Calculated properties

| formula | symmetry | case | theory | remark | result |
|---|---|---|---|---|---|
| Y3CuAl5 | - | (10-10) film, about 12 Å thick (on the ordered crystal's own axes) | MS-PBEl | - | work function 3.30 eV |
| Mo8 Ti1 (0 1 0) | C2/m | 4.4 Å film | r²SCAN | - | work function 4.47 eV |
| Ca2 In3 Pd2 (1 1 0) | C2/m | 8.0 Å film | r²SCAN | doubtful | density of states within about 0.2 eV of the Fermi level 0.484 states/eV per atom |
| HgSnS | P3m1 | - | PET-OMAD-S (machine-learned potential) | - | elastic constant C44 14.52 GPa; Poisson's ratio (Hill average) 0.367; longitudinal speed of sound in a polycrystal 2.420 km/s; transverse speed of sound in a polycrystal 1.108 km/s; elastic Debye temperature 127.9 K |